Calculated properties

| Compound | Space group | System | Theory | Remark | ΔE_sub [eV] |
|---|---|---|---|---|---|
| IrSrTi | P4/nmm, no. 129 | point defect Zr_Ti, substituted fraction x = 1/8 | PET-OMat-S (machine-learned potential) | - | 0.1 |
| AlAu3Ca2Ga4 | C222, no. 21 | point defect Sn_Ga (site 2 of 3), substituted fraction x = 1/12 | MS-B86bl | doubtful: it includes the strain energy of another functional's geometry | 0.2 |
| Pt2S2SeTe | Cm | Bi substituting for Pt (next to 1 S, 2 Se and 3 Te), 1 in 12 | optB88-vdW | doubtful: it includes the strain energy of another functional's geometry | 1.3 |
| Br3LiPb | P2_1/m, no. 11 | point defect Cu_Pb, substituted fraction x = 1/6 | PBEsol | doubtful: it relaxed to a cell whose proportions differ from the given one's by over 8% | 2.3 |
| Al2Mg6Sr | P4/mmm, no. 123 | point defect Ca_Sr, substituted fraction x = 1/4 | HSE06 | - | 0.3 |
| Co2Sc3Si3 | Cmcm, no. 63 | point defect Zn_Si (next to 3 Co, 5 Sc and 1 Si), substituted fraction x = 1/18 | r2SCAN+SOC | doubtful: it includes the strain energy of another functional's geometry | 1.5 |
| AsGeLa2Ni2 | P-6m2, no. 187 | point defect Al_Ge, substituted fraction x = 1/4 | PBEsol | - | 1.3 |
| β-gallium monosulfide | - | point defect I_S, substituted fraction x = 1/16 | rVV10 | - | 1.8 |